Q: What does HSEsol give for the (110) surface of ZnSnSb2 [I-42d] (4.4 Å film)?
A: The ionization potential is 5.20 eV.